Calculated properties

According to PBEsol, ScLa3S4 (space group Pm-3m, cubic) has a bulk modulus of 91 GPa.
At the SevenNet-l3i5 (machine-learned potential) level, ZnPbBaO2Br2 (space group Cm, monoclinic) shows a bulk modulus of 19 GPa.